Calculated properties

MACE-MPA-0 (machine-learned potential) predicts that PdNi3 (Cmmm) has a volume of 12 Å³/atom.